{"formula": "Hf2PtS4Se2", "sg": "P3m1, trigonal", "xc": "rVV10", "stiffness matrix element C13 [GPa]": 15.40, "stiffness matrix element C33 [GPa]": 40.31, "stiffness matrix element C44 [GPa]": 11.90, "Poisson's ratio from the Hill-averaged bulk and shear moduli": 0.243}
{"formula": "ScY2P", "sg": "R-3m, rhombohedral", "xc": "DFT-PBEsol", "stiffness matrix element C13 [GPa]": 26.69, "stiffness matrix element C33 [GPa]": 80.20, "stiffness matrix element C44 [GPa]": 22.51, "orientationally averaged unscreened plasma frequency [eV]": 2.630, "Drude ħω_p (ab-plane component) [eV]": 2.620, "bare c-axis plasma frequency ωp,c [eV]": 2.648}
{"formula": "ScPdGa", "sg": "P-6m2, hexagonal", "xc": "hybrid DFT (HSE06)", "stiffness matrix element C13 [GPa]": 59.56, "stiffness matrix element C33 [GPa]": 131.3, "stiffness matrix element C44 [GPa]": 38.17, "Poisson's ratio from the Hill-averaged bulk and shear moduli": 0.325, "vL (polycrystal) [km s⁻¹]": 4.882, "shear sound speed (polycrystalline) [km s⁻¹]": 2.488}
{"formula": "NbCoPdSi2", "sg": "I-4m2", "xc": "DFT-PBEsol", "stiffness matrix element C13 [GPa]": 153.1, "stiffness matrix element C33 [GPa]": 353.1, "stiffness matrix element C44 [GPa]": 65.64, "largest on-site spin moment [μB]": 0.202, "Poisson's ratio from the Hill-averaged bulk and shear moduli": 0.330, "vL (polycrystal) [km s⁻¹]": 6.375}
{"formula": "rubidium zinc chloride (Rb2ZnCl4)", "sg": "I4/mmm, tetragonal", "xc": "DFT-PBEsol", "stiffness matrix element C13 [GPa]": 15.38, "stiffness matrix element C33 [GPa]": 42.66, "stiffness matrix element C44 [GPa]": 5.97, "Poisson's ratio from the Hill-averaged bulk and shear moduli": 0.311, "vL (polycrystal) [km s⁻¹]": 3.293, "shear sound speed (polycrystalline) [km s⁻¹]": 1.724}
{"formula": "Ca2ZnO2ClBr", "sg": "I4mm, tetragonal", "xc": "GAM", "stiffness matrix element C13 [GPa]": 15.31, "stiffness matrix element C33 [GPa]": 17.77, "stiffness matrix element C44 [GPa]": 11.95, "Poisson's ratio from the Hill-averaged bulk and shear moduli": 0.250, "vL (polycrystal) [km s⁻¹]": 4.166, "shear sound speed (polycrystalline) [km s⁻¹]": 2.405}
{"formula": "MgSc2SnN4", "sg": "I-42m, tetragonal", "xc": "HSE12s", "stiffness matrix element C13 [GPa]": 126.9, "stiffness matrix element C33 [GPa]": 185.8, "stiffness matrix element C44 [GPa]": 83.62, "Poisson's ratio from the Hill-averaged bulk and shear moduli": 0.330, "vL (polycrystal) [km s⁻¹]": 7.186, "shear sound speed (polycrystalline) [km s⁻¹]": 3.618}
{"formula": "HfSn4S6Se4", "sg": "P3m1", "xc": "rVV10", "stiffness matrix element C13 [GPa]": 16.30, "stiffness matrix element C33 [GPa]": 34.64, "stiffness matrix element C44 [GPa]": 9.77, "Poisson's ratio from the Hill-averaged bulk and shear moduli": 0.264}
{"formula": "Pb2TeBr2", "sg": "R-3m, rhombohedral", "xc": "rVV10", "stiffness matrix element C13 [GPa]": 18.03, "stiffness matrix element C33 [GPa]": 27.61, "stiffness matrix element C44 [GPa]": 14.05, "Poisson's ratio from the Hill-averaged bulk and shear moduli": 0.294}
{"formula": "CsNaS", "sg": "P-6m2, hexagonal", "xc": "DFT-PBEsol", "stiffness matrix element C13 [GPa]": 7.27, "stiffness matrix element C33 [GPa]": 31.26, "stiffness matrix element C44 [GPa]": 7.80, "Poisson's ratio from the Hill-averaged bulk and shear moduli": 0.290, "vL (polycrystal) [km s⁻¹]": 3.203, "shear sound speed (polycrystalline) [km s⁻¹]": 1.742}
{"formula": "Pd2FeAu", "sg": "P4/mmm, tetragonal", "xc": "DFT-PBEsol", "stiffness matrix element C13 [GPa]": 160.9, "stiffness matrix element C33 [GPa]": 245.3, "stiffness matrix element C44 [GPa]": 80.93, "largest on-site spin moment [μB]": 3.062, "Poisson's ratio from the Hill-averaged bulk and shear moduli": 0.354, "vL (polycrystal) [km s⁻¹]": 4.505}
{"formula": "MgCdZnS3", "sg": "P3m1, trigonal", "xc": "DFT-PBEsol", "stiffness matrix element C13 [GPa]": 44.76, "stiffness matrix element C33 [GPa]": 113.3, "stiffness matrix element C44 [GPa]": 16.99, "Poisson's ratio from the Hill-averaged bulk and shear moduli": 0.354, "vL (polycrystal) [km s⁻¹]": 4.966, "shear sound speed (polycrystalline) [km s⁻¹]": 2.358}
{"formula": "calcium perrhenate (CaRe2O8)", "sg": "P-3m1, trigonal", "xc": "rVV10", "stiffness matrix element C13 [GPa]": 17.06, "stiffness matrix element C33 [GPa]": 17.28, "stiffness matrix element C44 [GPa]": 24.25, "Poisson's ratio from the Hill-averaged bulk and shear moduli": 0.236}
{"formula": "In3Al2P2As3", "sg": "R3m", "xc": "DFT-PBEsol", "stiffness matrix element C13 [GPa]": 37.02, "stiffness matrix element C33 [GPa]": 126.5, "stiffness matrix element C44 [GPa]": 28.54, "Poisson's ratio from the Hill-averaged bulk and shear moduli": 0.286, "Vickers hardness predicted by an empirical model [GPa]": 4.964, "vL (polycrystal) [km s⁻¹]": 4.899}
{"formula": "La2PSe", "sg": "P4/mmm, tetragonal", "xc": "DFT-PBEsol", "stiffness matrix element C13 [GPa]": 21.90, "stiffness matrix element C33 [GPa]": 200.3, "stiffness matrix element C44 [GPa]": 27.05, "orientationally averaged unscreened plasma frequency [eV]": 4.182, "Drude ħω_p (ab-plane component) [eV]": 4.158, "bare c-axis plasma frequency ωp,c [eV]": 4.231}
{"formula": "TaAl", "sg": "P63/mmc", "xc": "DFT-PBEsol", "stiffness matrix element C13 [GPa]": 81.98, "stiffness matrix element C33 [GPa]": 327.2, "stiffness matrix element C44 [GPa]": 108.2, "Poisson's ratio from the Hill-averaged bulk and shear moduli": 0.251, "vL (polycrystal) [km s⁻¹]": 5.379, "shear sound speed (polycrystalline) [km s⁻¹]": 3.102}
{"formula": "AuScS2", "sg": "R-3m, rhombohedral", "xc": "DFT-PBEsol", "stiffness matrix element C13 [GPa]": 65.12, "stiffness matrix element C33 [GPa]": 268.1, "stiffness matrix element C44 [GPa]": 6.17, "Poisson's ratio from the Hill-averaged bulk and shear moduli": 0.385}
{"formula": "Au2CuSn", "sg": "P4/mmm", "xc": "DFT-PBEsol", "stiffness matrix element C13 [GPa]": 117.4, "stiffness matrix element C33 [GPa]": 158.2, "stiffness matrix element C44 [GPa]": 17.42, "orientationally averaged unscreened plasma frequency [eV]": 7.684, "Drude ħω_p (ab-plane component) [eV]": 7.544, "bare c-axis plasma frequency ωp,c [eV]": 7.958}
{"formula": "ZnSiSe3", "sg": "R-3, rhombohedral", "xc": "hybrid DFT (HSE06)", "stiffness matrix element C13 [GPa]": 3.36, "stiffness matrix element C33 [GPa]": 9.26, "stiffness matrix element C44 [GPa]": 2.00, "Poisson's ratio from the Hill-averaged bulk and shear moduli": 0.273}
{"formula": "RbLiMgS2", "sg": "I-4m2, tetragonal", "xc": "DFT-PBEsol", "stiffness matrix element C13 [GPa]": 13.48, "stiffness matrix element C33 [GPa]": 43.00, "stiffness matrix element C44 [GPa]": 8.50, "vL (polycrystal) [km s⁻¹]": 4.280, "shear sound speed (polycrystalline) [km s⁻¹]": 2.428, "Debye temperature (elastic) [K]": 283.6}
{"formula": "KIn2ClBr2", "sg": "I4/mmm, tetragonal", "xc": "hybrid DFT (HSE06)", "stiffness matrix element C13 [GPa]": 7.72, "stiffness matrix element C33 [GPa]": 31.18, "stiffness matrix element C44 [GPa]": 3.55, "Poisson's ratio from the Hill-averaged bulk and shear moduli": 0.330, "vL (polycrystal) [km s⁻¹]": 2.635, "shear sound speed (polycrystalline) [km s⁻¹]": 1.329}
{"formula": "Co2Ni4AlGe5", "sg": "I4/mmm, tetragonal", "xc": "DFT-PBEsol", "stiffness matrix element C13 [GPa]": 148.7, "stiffness matrix element C33 [GPa]": 189.2, "stiffness matrix element C44 [GPa]": 36.43, "largest on-site spin moment [μB]": 0.445, "Poisson's ratio from the Hill-averaged bulk and shear moduli": 0.423, "vL (polycrystal) [km s⁻¹]": 4.850}
{"formula": "Sc3InAl2N6", "sg": "P-3m1, trigonal", "xc": "DFT-PBEsol", "stiffness matrix element C13 [GPa]": 100.8, "stiffness matrix element C33 [GPa]": 449.5, "stiffness matrix element C44 [GPa]": 116.9, "Poisson's ratio from the Hill-averaged bulk and shear moduli": 0.247, "vL (polycrystal) [km s⁻¹]": 8.791, "shear sound speed (polycrystalline) [km s⁻¹]": 5.095}
{"formula": "MoP", "sg": "P-6m2", "xc": "DFT-PBEsol", "stiffness matrix element C13 [GPa]": 167.8, "stiffness matrix element C33 [GPa]": 517.3, "stiffness matrix element C44 [GPa]": 183.8, "Poisson's ratio from the Hill-averaged bulk and shear moduli": 0.246, "vL (polycrystal) [km s⁻¹]": 7.617, "shear sound speed (polycrystalline) [km s⁻¹]": 4.422}